Calculated properties

Within optB88-vdW//rev-vdW-DF2, the reaction Rh(CH2CHCH2)(CO)2(g) + 2 N2O(g) → Rh(s) + CO2(g) + C2H2(g) + 2 CO(g) + 3/2 H2(g) + 2 N2(g) (remark: this method missed its lab check, putting depositions too far uphill) is found to have a reaction energy without zero-point or thermal corrections of -1.37 eV, a Gibbs free energy change at 200 °C for gaseous reactants and products each at 1 bar of -4.81 eV, a Gibbs free energy change at 300 °C for gaseous reactants and products each at 1 bar of -5.42 eV and a Gibbs free energy change at 400 °C for gaseous reactants and products each at 1 bar of -6.03 eV. the reaction Ru(PF3)5(g) + 15 H2O(g) → Ru(s) + 15/2 O2(g) + 5 PH3(g) + 15 HF(g) was studied in rev-vdW-DF2 (remark: this method missed its lab check, putting depositions too far uphill), where its reaction energy without zero-point or thermal corrections equals 45.68 eV, its Gibbs free energy change at 200 °C for gaseous reactants and products each at 1 bar equals 35.69 eV, its Gibbs free energy change at 300 °C for gaseous reactants and products each at 1 bar equals 34.01 eV and its Gibbs free energy change at 400 °C for gaseous reactants and products each at 1 bar equals 32.32 eV. Within RPBE//rev-vdW-DF2, the reaction TaCl5(g) + 3/2 Si3H8(g) → TaSi2(s) + 5/2 SiCl2(g) + 6 H2(g) (remark: this method missed its lab check, putting depositions too far uphill) is found to have a reaction energy without zero-point or thermal corrections of 1.88 eV, a Gibbs free energy change at 200 °C for gaseous reactants and products each at 1 bar of -1.74 eV, a Gibbs free energy change at 300 °C for gaseous reactants and products each at 1 bar of -2.41 eV and a Gibbs free energy change at 400 °C for gaseous reactants and products each at 1 bar of -3.09 eV. the reaction 2 WOF4(g) + 3 SiHCl3(g) + 3 H2(g) → W(s) + WO2F2(g) + 3 SiF2(g) + 9 HCl(g) was studied in optB88-vdW//rev-vdW-DF2 (remark: this method missed its lab check, putting depositions too far uphill), where its reaction energy without zero-point or thermal corrections equals 7.77 eV, its Gibbs free energy change at 200 °C for gaseous reactants and products each at 1 bar equals 3.82 eV, its Gibbs free energy change at 300 °C for gaseous reactants and products each at 1 bar equals 3.03 eV and its Gibbs free energy change at 400 °C for gaseous reactants and products each at 1 bar equals 2.26 eV. the reaction Mo(N(CH3)2)4(g) + 8 N2O(g) → Mo(s) + 8 CO(g) + 12 H2(g) + 10 N2(g) was studied in rev-vdW-DF2 (remark: this method missed its lab check, putting depositions too far uphill), where its reaction energy without zero-point or thermal corrections equals -5.43 eV, its Gibbs free energy change at 200 °C for gaseous reactants and products each at 1 bar equals -22.63 eV, its Gibbs free energy change at 300 °C for gaseous reactants and products each at 1 bar equals -25.54 eV and its Gibbs free energy change at 400 °C for gaseous reactants and products each at 1 bar equals -28.48 eV. Within RPBE//rev-vdW-DF2, the reaction W((CH3)3CN)2(N(CH3)2)2(g) + 5 SiH2Cl2(g) → WSi2(s) + 2 CH3C(CH2)CH3(g) + 2 CH3NCH2(g) + 3 SiCl2(g) + 2 H2(g) + 4 HCl(g) + 2 NH3(g) (remark: this method missed its lab check, putting depositions too far uphill) is found to have a reaction energy without zero-point or thermal corrections of 7.33 eV, a Gibbs free energy change at 200 °C for gaseous reactants and products each at 1 bar of 0.65 eV, a Gibbs free energy change at 300 °C for gaseous reactants and products each at 1 bar of -0.64 eV and a Gibbs free energy change at 400 °C for gaseous reactants and products each at 1 bar of -1.93 eV. Within rev-vdW-DF2, the reaction 7 Al3Ti(s) + Ti(N(CH3)2)4(g) → 4 AlN(s) + 8 TiC(s) + 17 Al(s) + 12 H2(g) (remark: this method missed its lab check, putting depositions too far uphill) is found to have a reaction energy without zero-point or thermal corrections of -10.62 eV, a Gibbs free energy change at 200 °C for gaseous reactants and products each at 1 bar of -19.05 eV, a Gibbs free energy change at 300 °C for gaseous reactants and products each at 1 bar of -20.24 eV and a Gibbs free energy change at 400 °C for gaseous reactants and products each at 1 bar of -21.45 eV. Within rev-vdW-DF2, the reaction Cu(hfac)(vtms)(g) + 3/2 [AlCl3]2(g) + 7/2 H2(g) → CuAl2(s) + Al(hfac)Cl2(g) + vtms(g) + 7 HCl(g) (hfac: hexafluoroacetylacetonate, vtms: vinyltrimethylsilane, SiC5H12) (remark: this method missed its lab check, putting depositions too far uphill) is found to have a reaction energy without zero-point or thermal corrections of 6.42 eV, a Gibbs free energy change at 200 °C for gaseous reactants and products each at 1 bar of 4.12 eV, a Gibbs free energy change at 300 °C for gaseous reactants and products each at 1 bar of 3.65 eV and a Gibbs free energy change at 400 °C for gaseous reactants and products each at 1 bar of 3.20 eV.